| Formula | Symmetry | Case | Theory | Remark | Result |
|---|---|---|---|---|---|
| Ru5 Si1 V4 | P4/mmm | - | r2SCAN | - | total magnetic moment per atom 0.3 Bohr magnetons per atom |
| Br4 I2 Se1 Tl2 | I4/m | - | r²SCAN+rVV10 | - | theoretical spin-orbit-corrected direct band-gap energy 1.63 eV |
| Sr8IrPd2 | C2/m | - | r²SCAN+rVV10 | - | iridium 5d occupation number per atom 9.0; centre of gravity of the occupied Ir 5d states with respect to the Fermi energy -1.76 eV; palladium 4d occupation number per atom 9.7; centre of gravity of the occupied Pd 4d states with respect to the Fermi energy -2.62 eV |
| C16H12O3 | P2_1 | - | r²SCAN+rVV10 | - | hull distance 216 meV per atom; cohesive energy Ec 5.31 eV atom⁻¹; crystal density 1.47 g/cm3 |
| C14H10CdN6S2 | P-1 | - | r²SCAN+rVV10 | - | me* at 3° from a 1.2 m_e; effective electron mass at 14° to the c direction 7.4 m_e; electron effective mass at 3° from the normal to the ac plane 30 m_e |
| K3 O8 V2 Yb1 | P-3m1 | - | r2SCAN | - | hull distance 0.0 meV per atom; cohesive energy Ec 5.34 eV atom⁻¹; crystal density 3.85 g/cm3; formation energy with SOC -2.754 eV atom⁻¹ |
| Cr2 Ru1 V1 | F-43m | Mössbauer signal from 99Ru nuclei | r2SCAN | - | Ru isomer shift δ (vs. Ru metal) 0.13 mm/s; Ru Mössbauer quadrupole coupling constant e²qQ 0.00 mm/s |
| Al4 Ca1 Rh1 Si2 | P4/mmm | - | r2SCAN | - | optical reflectivity R at 450 nm 51 %; optical reflectivity R at 550 nm 51 %; optical reflectivity R at 633 nm 51 %; optical reflectivity R at 650 nm 51 % |
| SrMgCuSi2 | I-4m2 | - | r2SCAN | - | mean interband ε″ (800–2500 nm) 8.8 |
| Cd1 Cl3 Tl1 | Pnma | - | r²SCAN+rVV10 | - | mh* along a 0.96 m_e; hole effective mass along [010] 1.1 m_e; c-axis hole mass mh,c 7.8 m_e |
| Bi1 Hf1 O6 Zr1 | Cmm2 | - | HSE06 | - | theoretical direct band gap 1.66 eV; theoretical fundamental gap including spin–orbit effects 1.33 eV; theoretical spin-orbit-corrected direct band-gap energy 1.65 eV |
| Co1 N2 Sr2 | C2/m | - | r2SCAN | - | hole effective mass along [010] 2.0 m_e; mh* (14° from c*) 7.0 m_e; valence-band hole effective mass at an angle of 14° to a 25 m_e |
| Ni7B3 | P63mc | - | r2SCAN | - | unscreened Drude plasma frequency ħω_p 3.07 eV; lowest unscreened intraband plasma energy over electric-field directions 2.35 eV; position of the lowest plasmon resonance 15.57 eV; Q_LSP (−ε′/ε″) at 633 nm 0.21; total solar absorptance of an opaque surface 39 %; visible transmittance T_vis at a film thickness of 10 nm 29 % |
| Cr3 Li1 O8 | C2/m | - | r²SCAN+U shifted to the HSE06 gap | - | lowest photon energy with direct absorption coefficient α_dir ≥ 1 μm⁻¹ 3.25 eV; theoretical absorption onset relative to the band gap 0.10 eV; lowest photon energy with direct absorption coefficient α_dir ≥ 10 μm⁻¹ 3.36 eV; α_direct at λ = 589 nm 0.00 per μm; ideal solar conversion efficiency of a 0.5 micron thick PV cell without phonon-assisted absorption 2.5 % |
| Cr1 In1 S3 | P2_1/m | - | r²SCAN+rVV10 | - | mean atomic volume 20 Å^3/atom |
| Cu1 Pd9 Sn2 | P4/mmm | - | r2SCAN | metallic, and in good metals electrons carry most of the heat | ratio of bulk modulus to shear modulus 4.25; longitudinal sound velocity vL 4.44 km/s; sound velocity vT (shear mode) 1.88 km/s; Debye sound velocity vD 2.12 km/s; Debye temperature 254 K; minimum phonon thermal conductivity 0.74 W m⁻¹ K⁻¹ |
| Bi6 Ge1 Zr10 | P-31m | - | r2SCAN | - | maximum ρλ over the transport axes 40.3 ×10⁻¹⁶ Ω m² |
| N1 S1 Sn1 | P2_1/c | - | r²SCAN+rVV10 | - | sulfur 3p occupation number per atom 4.6; mean energy of the filled sulfur 3p states measured from the valence band edge -2.93 eV |
| CeZr2MoO8 | Cmmm | - | r²SCAN+U | - | average atomic basin volume of cerium from Bader analysis 15.6 Å³; average atomic basin volume of zirconium from Bader analysis 10.3 Å³; average atomic basin volume of molybdenum from Bader analysis 10.6 Å³; average atomic basin volume of oxygen from Bader analysis 14.0 Å³ |
| Ga2 Ru3 Ta1 | P4/mmm | - | r2SCAN | - | unscreened Drude plasma frequency ħω_p 4.65 eV; lowest unscreened intraband plasma energy over electric-field directions 4.10 eV; position of the lowest plasmon resonance 22.49 eV; total solar absorptance of an opaque surface 50 %; visible transmittance T_vis at a film thickness of 10 nm 20 %; hyperbolic window width 0.00 eV |
| Ac2 Cs3 Pr1 Se6 | C2/m | - | r²SCAN+rVV10 | 4f levels left out | hull distance 4 meV per atom; crystal density 5.48 g/cm3; formation energy with SOC -2.061 eV atom⁻¹ |
| Rb3Mn2PdCl9 | P-3m1 | - | r²SCAN+U+rVV10 | - | mean atomic volume 25 Å^3/atom |
| Ge2 Ir4 Si2 Zr3 | Immm | - | r2SCAN | - | mean atomic volume 16 Å^3/atom |
| C18H13NO4 | P-1 | - | r²SCAN+rVV10 | - | nitrogen 2p occupation number per atom 3.3; mean energy of the filled nitrogen 2p states measured from the valence band edge -6.62 eV |
| In3 Sc2 Te6 Y1 | C2/m | - | r²SCAN+rVV10 | - | dNN(Sc–Te) 2.95 Å; dNN(Y–Te) 3.05 Å; dNN(In–Te) 3.29 Å |
| C19H17NO2 | P-1 | - | r²SCAN+rVV10 | - | nitrogen 2p occupation number per atom 3.5; mean energy of the filled nitrogen 2p states measured from the valence band edge -6.51 eV |
| Dy1 O6 Rb3 Tm2 | C2/m | - | r²SCAN shifted to the HSE06 gap | - | refractive index along c* at a wavelength of 589 nm 1.81; index of refraction along b at a wavelength of 589 nm 1.87; refractive index along the a axis at 589 nm 1.87 |
| Ag1 Zn10 Zr1 | Pmmm | - | r2SCAN | - | mean interband ε″ (800–2500 nm) 34 |
| Ba2 In1 Sc1 Te5 | Cmc2_1 | - | r²SCAN+rVV10 | - | mean net atomic charge of Ba from Bader analysis 1.41 e; mean net atomic charge of Sc from Bader analysis 1.71 e; mean net atomic charge of In from Bader analysis 0.79 e; mean net atomic charge of Te from Bader analysis -1.07 e |
| Au1 Pd1 | Pm-3m | - | r2SCAN | - | B0 166 GPa |
| Cu1 Pd1 Pt1 Sc1 | I-4m2 | - | r2SCAN | - | optical reflectivity R at 450 nm 53 %; optical reflectivity R at 550 nm 54 %; optical reflectivity R at 633 nm 61 %; optical reflectivity R at 650 nm 61 % |
| Mg1 Mn1 O4 | C222_1 | - | r²SCAN+U | - | principal EFG component Vzz at the Mg site -0.43 ×10²¹ V/m²; ηQ(Mg) 0.94; magnitude of the Mg quadrupole coupling constant 2.09 MHz; maximum magnesium nuclear quadrupole resonance (NQR) frequency 0.558 MHz; principal EFG component Vzz at the Mn site 5.68 ×10²¹ V/m²; ηQ(Mn) 0.84 |